Calculated properties

[HSE06+D3(BJ)] Cl6PtS2 (P-1) (remark: doubtful): mean electron mass = 0.84 m_e
[rVV10] C6H4BBrO2 (C2/c), biaxial ε∥ = -0.75%, (001) plane: mean electron mass = 1.43 m_e
[mBJ] pyrite-type N2Si: mean electron mass = 0.63 m_e
[r²SCAN+D3(BJ)] C8H8BrNS2 (P21): mean electron mass = 2.38 m_e
[DFT (r2SCAN)] AgScSe2 (P-3m1), biaxial ε∥ = +0.75%, (10-10) plane (remark: doubtful): mean electron mass = 0.57 m_e
[WC] chalcopyrite-type CuN2P, -0.8% [001] uniaxial strain: mean electron mass = 0.40 m_e
[TASK] IInSe (P3m1): mean electron mass = 0.56 m_e
[DFT (r2SCAN)] F12MnSnTl4 (R-3m), (0001) plane strained biaxially by +1%, remaining dimensions unchanged (remark: doubtful): mean electron mass = 4.70 m_e
[hybrid DFT (HSE06)] Cu2H4RbTl (F-43m), in the RbKCu2H4 lattice: mean electron mass = 0.40 m_e
[hybrid DFT (HSE06)] CKN (R3m), under an applied pressure of 5 GPa: mean electron mass = 0.77 m_e
[DFT-LDA] As4IrRh3Zr4 (P-43m): mean electron mass = 0.66 m_e
[DFT (r2SCAN)] LaLuO3 (Imma): mean electron mass = 0.98 m_e
[vdW-DF-cx] FI2La (R3m) (remark: doubtful): mean electron mass = 2.23 m_e
[DFT (PBEsol)] As2Zn (Pna21): mean electron mass = 0.46 m_e; vs expt.: As2Zn (monoclinic, P21/c): electron mass 0.35 m_e
[DFT (PBEsol)] Be3Cd2O5 (I-4m2): mean electron mass = 0.28 m_e
[DFT (PBEsol)] CdMgO2 (Pmmn): mean electron mass = 0.21 m_e
[r²SCAN+rVV10] CSe2 (Pa-3): mean electron mass = 1.74 m_e
[DFT-LDA] AsCaIZn (R-3m), under +1.8% shear between [1-100] and [0001]: mean electron mass = 0.14 m_e
[DFT (r2SCAN)] Ge2S3Te (C2): mean electron mass = 0.74 m_e
[DFT (PBEsol)] Cs2SSr2Te2 (C2/m): mean electron mass = 0.29 m_e
[PBEsol+D3(BJ)] HgSe2Zn (P-4m2) (remark: doubtful: the gap is so narrow that the bands may be inverted): mean electron mass = 0.02 m_e
[optB88-vdW] KP2TlZn2 (P-3m1): mean electron mass = 0.35 m_e
[DFT (PBEsol)] Se2Si (C2/c): mean electron mass = 0.41 m_e
[MS-PBEl] CsO5P2Rb (P1) (remark: doubtful): mean electron mass = 3.61 m_e
[LAK] I3PbTl (Cmcm), (001) plane strained biaxially by +3.6%, remaining dimensions unchanged: mean electron mass = 0.42 m_e
[TASK] ferroelectric thiourea (CH4N2S): mean electron mass = 2.56 m_e
[rev-vdW-DF2] Al3B2InN6 (P3m1), under an applied pressure of 10 GPa: mean electron mass = 0.81 m_e
[DFT (PBEsol)] Cu2KNaRb2Sb2 (Pm) (remark: doubtful: it relaxed to a cell whose proportions differ from the given one's by over 8%): mean electron mass = 0.49 m_e
[r²SCAN+D4] C10H10F6IN2P (C2/m), -1.5% biaxial strain in the (100) plane, other dimensions held (remark: doubtful): mean electron mass = 2.34 m_e
[mTASK] lithium niobite (LiNbO2), +3% [1-100] uniaxial strain: mean electron mass = 1.11 m_e
[hybrid DFT (HSE06)] CuO6V2 (P-1), +1% [001] uniaxial strain (remark: doubtful): mean electron mass = 2.35 m_e
[hybrid DFT (HSE06)] Cs2F6LiRh (P-3m1), -1% [11-20] uniaxial strain (remark: doubtful): mean electron mass = 5.85 m_e